Computed values

When the reaction O-H* + HfCp(OMe)3 → O-Hf(OMe)3* + CpH (HfCp(OMe)3 = (cyclopentadienyl)trimethoxohafnium) on amorphous TiO₂ film surface with an areal OH density of 4.1/nm² (in-plane cell area 1.46 nm², pressure of the gas 10 Pa) is calculated with transition-state theory on HSE06-D3(BJ)//r²SCAN+rVV10 (remark: r2SCAN+rVV10 missed its lab check on sticking probabilities; a higher saddle may lie on the way; one patch of a glass that a learned potential made; with estimated vibrations), the log10 of the forward rate constant from the adsorbed state (s⁻¹) at 250 °C is 4.0.
We ran transition-state theory on HSE06-D3(BJ)//r²SCAN+rVV10 on the reaction [C4H7O2]* + Hf(NMe2)4 → NMe2* + [C4H7O2]Hf(NMe2)3 (Hf(NMe2)4 = tetrakis(dimethylamido)hafnium) at a full inhibitor layer of butanoic acid (bound by nPrCOOH + OH* → C4H7O2* + H2O; 3.4 per nm²) on amorphous SiO₂ film surface with an areal OH density of 4.1/nm² (in-plane cell area 1.45 nm², pressure of the gas 10 Pa) (remark: not checked against measurements; an unconfirmed saddle; one patch of a glass that a learned potential made; the slab has a lower form; with estimated vibrations) and found that its log10 of the forward rate constant from the adsorbed state (s⁻¹) at 250 °C is -5.6.
We ran transition-state theory on HSE06-D3(BJ)//r²SCAN+rVV10 on the reaction O-H* + Ru(tmm)(CO)3 → O-Ru(CO)3(tmm·H)* (Ru(tmm)(CO)3 = tricarbonyl(trimethylenemethane)ruthenium) at a full inhibitor layer of acetylacetone (enol) (bound by Hacac + OH* → C5H7O2* + H2O; 3.3 per nm²), less one molecule per cell, on amorphous HfO₂ film surface with an areal OH density of 6.7/nm² (in-plane cell area 1.19 nm², pressure of the gas 10 Pa) (remark: not checked against measurements; a higher saddle may lie on the way; an unconfirmed saddle; one patch of a glass that a learned potential made; with estimated vibrations) and found that its log10 of the forward rate constant from the adsorbed state (s⁻¹) at 250 °C is -7.3.
We ran transition-state theory on rev-vdW-DF2//r²SCAN+rVV10 on the reaction SiMe2(tBu)(NMe2) → SiMe2(tBu)* + NMe2* (SiMe2(tBu)(NMe2) = (tert-butyl)(dimethylamino)dimethylsilane) on clean Cu(111) (in-plane cell area 0.88 nm², pressure of the gas 10 Pa) (remark: this method missed its lab check on sticking probabilities; with estimated vibrations) and found that its log10 of the forward rate constant from the adsorbed state (s⁻¹) at 250 °C is -8.1.
We ran transition-state theory on optB88-vdW//r²SCAN+rVV10 on the reaction aniline → NHPh* + H* (by N-H scission, opening one of the surface's Si-N bonds) on β-Si₃N₄(0001) with 6.0 × 10¹⁴ cm⁻² OH and 6.0 × 10¹⁴ cm⁻² NH (in-plane cell area 1.50 nm², pressure of the gas 10 Pa) (remark: r2SCAN+rVV10 missed its lab check on sticking probabilities; the slab has a lower form; with estimated vibrations) and found that its log10 of the forward rate constant from the adsorbed state (s⁻¹) at 250 °C is -14.8.
When the reaction Ru(PhEt)(Et-chd) → Ru(PhEt)* + Et-chd* (Ru(PhEt)(Et-chd) = (1-ethyl-1,4-cyclohexadiene)(ethylbenzene)ruthenium) at a full inhibitor layer of butylphosphonic acid (bound by BuPO3H2 → PC4H10O3* + ½ H2; 5.7 per nm²) on clean Ru(0001) (in-plane cell area 1.57 nm², pressure of the gas 10 Pa) is calculated with transition-state theory on rev-vdW-DF2//r²SCAN+rVV10 (remark: not checked against measurements; a surface atom is drawn up, over an unknown barrier; crowded by its periodic images; from a constrained structure, not a true saddle; its electronic state is in doubt; the reference layer relaxed to a lower form; with estimated vibrations), the log10 of the forward rate constant from the adsorbed state (s⁻¹) at 250 °C is -56.2.
When the reaction ZnEt2 → ZnEt* + Et* (ZnEt2 = diethylzinc) on amorphous Al₂O₃ film surface with an areal OH density of 7.2/nm² (in-plane cell area 1.11 nm², pressure of the gas 10 Pa) is calculated with transition-state theory on HSE06-D3(BJ)//r²SCAN+rVV10 (remark: r2SCAN+rVV10 missed its lab check on sticking probabilities; a higher saddle may lie on the way; a lower path may exist; one patch of a glass that a learned potential made; other bonds change too; the slab has a lower form; with estimated vibrations), the log10 of the forward rate constant from the adsorbed state (s⁻¹) at 250 °C is 0.8.
When the reaction [C2H6N]* + Ru(EtCp)(dmpd) → dmpd* + [C2H6N]Ru(EtCp)* (Ru(EtCp)(dmpd) = (2,4-dimethylpentadienyl)(ethylcyclopentadienyl)ruthenium) at a full inhibitor layer of bis(dimethylamino)dimethylsilane (bound by SiMe2(NMe2)2 → SiC4H12N* + C2H6N*; 1.1 per nm²), less one molecule per cell, on pristine (100) surface of TiN (in-plane cell area 1.78 nm², pressure of the gas 10 Pa) is calculated with transition-state theory on rev-vdW-DF2//r²SCAN+rVV10 (remark: not checked against measurements; a structure isn't fully relaxed; from a constrained structure, not a true saddle; its electronic state is in doubt; with estimated vibrations), the log10 of the forward rate constant from the adsorbed state (s⁻¹) at 250 °C is -24.1.
We ran transition-state theory on rev-vdW-DF2//r²SCAN+rVV10 on the reaction Hf(NMe2)4 → C8H23HfN4* + H* (by C-H scission; Hf(NMe2)4 = tetrakis(dimethylamido)hafnium) at a full inhibitor layer of benzotriazole (bound by benzotriazole → C6H5N3*; 2.0 per nm²) on bare W(110) (1.48 nm² cell, gas at 10 Pa) (remark: not checked against measurements; with estimated vibrations) and found that its log10 of the forward rate constant from the adsorbed state (s⁻¹) at 250 °C is 2.2.
When the reaction O-[C5H13O2Si]* + Ru(EtCp)2 → O-Ru(EtCp)* + [C5H13O2Si]EtCp (Ru(EtCp)2 = bis(ethylcyclopentadienyl)ruthenium) at a full inhibitor layer of trimethoxy(propyl)silane (bound by Si(nPr)(OMe)3 + H* → SiC5H13O2* + CH4O; 2.0 per nm²) on amorphous WO₃ slab with a surface OH density of 4.1 per nm², modeling the native oxide on tungsten (in-plane cell area 1.46 nm², pressure of the gas 10 Pa) is calculated with transition-state theory on HSE06-D3(BJ)//r²SCAN+rVV10 (remark: not checked against measurements; a structure isn't fully relaxed; from a constrained structure, not a true saddle; one patch of a glass that a learned potential made; with estimated vibrations), the log10 of the forward rate constant from the adsorbed state (s⁻¹) at 250 °C is -44.9.
We ran transition-state theory on rev-vdW-DF2//r²SCAN+rVV10 on the reaction N-H* + HfCpCl3 → N-HfCl3* + CpH (HfCpCl3 = trichloro(cyclopentadienyl)hafnium) on AlN(0001) with θ(NH₂) = 0.75 and θ(NH₃) = 0.25 per top-layer Al atom (in-plane cell area 1.00 nm², pressure of the gas 10 Pa) (remark: this method missed its lab check on sticking probabilities; the polar slab has an unscreened field; the saddle may be that of another motion; with estimated vibrations) and found that its log10 of the forward rate constant from the adsorbed state (s⁻¹) at 250 °C is -4.5.
We ran transition-state theory on HSE06-D3(BJ)//r²SCAN+rVV10 on the reaction O-H* + Ru(tmm)(CO)3 → O-Ru(CO)3(tmm·H)* (Ru(tmm)(CO)3 = tricarbonyl(trimethylenemethane)ruthenium) at a full inhibitor layer of (dimethylamino)trimethylsilane (bound by SiMe3(NMe2) + H* → SiC3H9* + C2H7N; 3.9 per nm²), less one molecule per cell, on amorphous Ta2O5 with 4.7 OH per nm² (1.27 nm² cell, gas at 10 Pa) (remark: not checked against measurements; one patch of a glass that a learned potential made; the slab has a lower form; with estimated vibrations) and found that its log10 of the forward rate constant from the adsorbed state (s⁻¹) at 250 °C is -4.4.